Computed values

r²SCAN+rVV10 predicts that Ga13Co3Rb2 (space group Amm2) has a rigidity modulus of 34 GPa and a Young modulus of 86 GPa.

DFT (r2SCAN) predicts that Nb25Ti24Ge23 (space group Pm) has a rigidity modulus of 75 GPa and a Young modulus of 195 GPa.